Calculated properties

Q: What does HSE12s give for the (11-20) surface of MnFe2Ni (P3m1) (thickness t = 7.3 Å) (remark: doubtful: it includes the strain energy of another functional's geometry)?
A: The surface energy is 0.89 J m-2.

Task: estimate the r2SCAN+D3(BJ) result for HfZr2Se3TeS2 (Cm).
Answer: ΔH_mix relative to HfZr2Se3Te3 (Cm) and HfZr2Se3S3 (Cm) 5.232 meV atom⁻¹

Q: What does hybrid DFT (HSE06) give for the (100) surface of LaIrSbO (P4/nmm) (6.3 Å film) (remark: doubtful: it includes the strain energy of another functional's geometry)?
A: The surface energy is 1.11 J m-2.

Q: What does SOGGA give for the (010) surface of Cr2O3 (Immm) (thickness t = 7.7 Å) (remark: not the ground state)?
A: The surface energy is 1.15 J m-2.

Q: What does DSH give for the neutral Br self-interstitial in Li5NBr2 (Immm) (40 atoms/cell) (remark: doubtful)?
A: The calculated largest gap near EF is 3.575 eV.

Task: estimate the DFT (r2SCAN) result for the (010) surface of Sr2Pt2InSn3 (Cm) (thickness t = 11.1 Å).
Answer: electron work function 3.86 eV

Task: estimate the DFT (LDA) result for A15 V3Pd.
Answer: density of states N(E) averaged over approximately EF ± 0.4 eV 1.365 states/eV per atom

Task: estimate the SCAN+rVV10 result for CaTi2InGa3 (Fmm2).
Answer: E_form -0.48 eV/atom

Q: What does DFT (PBEsol) give for a S dopant on an O site (next to 1 V) in CaV2O5 (Pmmn) (1 of 20 replaced) (remark: not the ground state)?
A: The ΔE_sub is 3.06 eV.

Task: estimate the LAK result for InGaAl8As8Sb2 (Pm).
Answer: hole conductivity effective mass (directional harmonic mean) 0.280 m_e and ΔH_mix relative to InAl4As4Sb (R3m) and GaAl4As4Sb (R3m) -0.873 meV atom⁻¹

Task: estimate the DFT (PBEsol) result for a Zn dopant on a Cu site (site 2 of 3) in Ag3Cu3P2S8 (P1) (1 of 6 replaced).
Answer: ΔE_sub 0.44 eV

Task: estimate the DFT (PBEsol) result for an Au dopant on an Ag site (next to 1 Ag, 1 In and 7 La) in La3Ag3In (P-1) (1 of 12 replaced).
Answer: density of states N(E) averaged over approximately EF ± 0.4 eV 1.077 states/eV per atom

Task: estimate the DFT (PBEsol) result for the (10-10) surface of Ta2RuFe3 (P6_3/mmc) (thickness t = 8.2 Å).
Answer: electron work function 4.40 eV

Q: What does PBEsol+D3(BJ) give for SbSeCl (P2_1/m)?
A: The CBM effective mass is 0.29 m_e.

Q: What does N12 give for a nanosheet of RhSbSe4 (C2/m) (3 ML)?
A: The calculated band gap is 0.69 eV.

Q: What does r2SCAN+D3(BJ)-ATM give for an Al dopant on a Si site (site 4 of 5) in GeSi5C6 (Cm) (Al doping level: 6.67%)?
A: The density of states N(E) averaged over approximately EF ± 0.4 eV is 0.061 states/eV per atom.